Simulation summary

Crystal	Space group	System	Method	Remark	Result	experimental value
ordered Sn₀.₇₅Ge₀.₂₅O₂	Immm	-1.6% equibiaxial strain in (001)	AM05	-	calculated smallest direct gap 1.390 eV	-
Sr₂FeTaO₆	P4/mmm	+3% equibiaxial strain in (001), other strain components zero	v2-sregTM	-	net moment 0.45 μB/atom	-
Ti₂CoCuAl₄	R-3m	+1% equibiaxial strain in (11-20)	DFT (PBEsol)	-	density of states within about 0.2 eV of the Fermi level 0.845 states/eV per atom; energy relative to the unstrained cell 1.324 meV/atom; mean in-plane stress, positive in tension 1.524 GPa	-
PbHg₄S₅	I4/mmm	under an applied pressure of 0.5 GPa	DFT (r2SCAN)	-	volume 22.1 Å³/atom	-
Cu6Ga	R-3m	-	hybrid DFT (HSE06)	-	density of states within about 0.2 eV of the Fermi level 0.245 states/eV per atom	-
HfFe2In	P4/mmm	-	MS0	doubtful	energy of formation -0.12 eV/atom	-
Mg₂HfPb	P4/mmm	+2.25% [100]/[001] shear strain	WC	-	density of states within about 0.2 eV of the Fermi level 0.465 states/eV per atom; mean Fermi velocity 5.907 10⁵ m/s	-
K₂AgRhCl₆	Fm-3m	-	hybrid DFT (HSE06)	-	calculated smallest direct gap 2.353 eV; hole mass (harmonic mean over directions) 2.540 m_e	-
SbNO	I212121	-	DFT (r2SCAN)	-	mean electron mass 0.45 m_e	-
SrB₆ (strontium hexaboride)	Pm-3m	-	PET-OMat-S (machine-learned potential)	-	energy of formation -0.44 eV/atom	formation enthalpy = -50.4 kcal/mol (298 K)
Fe₂Pd₃Pt₃	Fmmm	-	DFT (r2SCAN)	-	net moment 0.00 μB/atom	-
Ba₂RuCoO₆	Fm-3m	-	DFT (r2SCAN)	doubtful	energy of formation -2.07 eV/atom	-